W4Mo5 intermetallic (space group #139), Re incorporated on the W sublattice, 1 of 12 replaced; GGA-PBEsol; energy of substitution: 0.16 eV
In2GaAlN4 (indium gallium aluminum nitride) (space group #82); r²SCAN; lattice parameter along the a axis: 4.743 Å; unit cell dimension c: 9.278 Å
V2CrMn (space group P4/mmm), Mo substituting for Mn, 1 in 8; DFT-LDA (remark: doubtful: it includes the strain energy of another functional's geometry); energy of substitution: 0.77 eV
Y2OBr2, neutral missing O atom in a sheet, supercell size: 20 atoms; HSE; calculated electronic gap between occupied and empty levels: 0.129 eV
Sr2MnO3Cl(100) (space group #129), slab thickness = 7.7 Å; GGA-PBEsol; ionization potential (IP): 3.32 eV
Nb2Si3C5 (space group #156), neutral missing C atom (site 1 of 5), 40-atom supercell, elemental reference states; vdW-DF-C09 (remark: doubtful: it includes the strain energy of another functional's geometry); formation enthalpy: 2.11 eV
Ba4Mg5Y intermetallic (space group #123); r²SCAN; electronic density of states near the Fermi level (within about 0.2 eV): 0.801 states/eV per atom
KNaAl2Si2 (space group P4mm), neutral Al vacancy, 48-atom cell, from the pure elements; PET-OMat-S+D3(BJ) (machine-learned potential); formation enthalpy: 1.83 eV
PtTeSe4 (space group P-1); optB88-vdW; calculated energy band gap: 0.00 eV
Ta2FeB2 (tantalum iron boride) (space group #127), P incorporated on the B sublattice, 1 of 12 replaced; PBEsol+DMFT; maximum dynamically screened moment of a d shell in the paramagnetic state: 1.625 μB; largest instantaneous d-shell moment m_inst: 2.167 μB
Ca2AsH (space group P4/nmm); GGA-PBEsol; E_form: -1.00 eV per atom
Fe (space group #225); HSE (remark: doubtful); electronic density of states near the Fermi level (within about 0.4 eV): 0.913 states/eV per atom